Computed values

According to r2SCAN+rVV10, La₃RhSb (Pnma) has a worst-axis ρ_0λ of 51.2 ×10⁻¹⁶ Ω m².

At the r²SCAN level, YCuO3 (P63cm) shows a worst-axis ρ_0λ of 824 ×10⁻¹⁶ Ω m².

According to r²SCAN, Ti6NbMo2 (P-3m1) has a worst-axis ρ_0λ of 14.4 ×10⁻¹⁶ Ω m² and a spin polarisation of the current of 16 %.

At the r²SCAN level, MnPtAu₂ (I4/mmm) shows a worst-axis ρ_0λ of 15.9 ×10⁻¹⁶ Ω m².

At the r²SCAN level, Ti₄CSb₂P (P3̄m1) shows a worst-axis ρ_0λ of 19.9 ×10⁻¹⁶ Ω m².

According to r²SCAN, La₄Ag₃Ga₂ (P3̄m1) has a worst-axis ρ_0λ of 26.4 ×10⁻¹⁶ Ω m².

At the r²SCAN level, Sc₂Au₂Zn₁₅ (R3̄m) shows a worst-axis ρ_0λ of 19.0 ×10⁻¹⁶ Ω m².

According to r²SCAN, HfCuGa₂ (Cmcm) has a worst-axis ρ_0λ of 17.0 ×10⁻¹⁶ Ω m².

At the r²SCAN level, Nb5Al3B (P63/mcm) shows a worst-axis ρ_0λ of 24.5 ×10⁻¹⁶ Ω m².

According to r²SCAN, Li₂AgGe (R3̄m) has a worst-axis ρ_0λ of 70.2 ×10⁻¹⁶ Ω m².

At the r2SCAN+U level, Ce₃PuO₇ (Cmcm) shows a worst-axis ρ_0λ of 260 ×10⁻¹⁶ Ω m² and a spin polarisation of the current of 100 %.

According to r²SCAN, Ru₄Rh₅ (I4/mmm) has a worst-axis ρ_0λ of 7.28 ×10⁻¹⁶ Ω m².

At the r²SCAN level, Ta₆S (C2/c) shows a worst-axis ρ_0λ of 44.3 ×10⁻¹⁶ Ω m².

At the r²SCAN level, Ta₂Ni₄Zn₃ (P3̄m1) shows a worst-axis ρ_0λ of 13.4 ×10⁻¹⁶ Ω m².

At the r²SCAN level, Ti₃Pt₂Si₃ (Cmcm) shows a worst-axis ρ_0λ of 22.5 ×10⁻¹⁶ Ω m².

At the r2SCAN+rVV10 level, Ba2NiRh (R3m) shows a worst-axis ρ_0λ of 110 ×10⁻¹⁶ Ω m² and a spin polarisation of the current of 46 %.

At the r²SCAN level, Rh₂Sb (Pnma) shows a worst-axis ρ_0λ of 27.9 ×10⁻¹⁶ Ω m².

At the r²SCAN level, Sr₂NiPd₃As₄ (P4̄m2) shows a worst-axis ρ_0λ of 80.4 ×10⁻¹⁶ Ω m².

At the r²SCAN level, Co₃Ni₁₂Pt (P4/mmm) shows a worst-axis ρ_0λ of 7.84 ×10⁻¹⁶ Ω m² and a spin polarisation of the current of 53 %.

According to r²SCAN, Sc₄Hf₃NbN₈ (R3̄m) has a worst-axis ρ_0λ of 14.7 ×10⁻¹⁶ Ω m².

At the r²SCAN level, LaCrFeC₂ (I4̄m2) shows a worst-axis ρ_0λ of 17.6 ×10⁻¹⁶ Ω m² and a spin polarisation of the current of 2 %.

At the r²SCAN level, Ba₄Rh₂Ag₅ (P2/m) shows a worst-axis ρ_0λ of 42.7 ×10⁻¹⁶ Ω m².

According to r2SCAN+rVV10, Ba₃LaTe₄ (Cmmm) has a worst-axis ρ_0λ of 45.1 ×10⁻¹⁶ Ω m².

At the r²SCAN level, Hf2TiNbN (P4/mmm) shows a worst-axis ρ_0λ of 13.1 ×10⁻¹⁶ Ω m².